compound & space group & system & functional & result \\
\hline
Ga5P2As3 & R3m & N substituting for P (site 2 of 2), 1 in 8 & GGA-PBEsol & lattice parameter a 3.910 Å; c lattice constant 47.77 Å; mean dopant-site bond length (CN = 4) 2.086 Å; change in cell volume per atom -2.432 % \\
Al12Hf3Sc & P4mm, #99 & neutral Sc on the Hf site (ScHf) (site 2 of 3), 32-atom cell & GGA-PBE & N(E) within ~0.4 eV of EF 0.285 states/eV per atom \\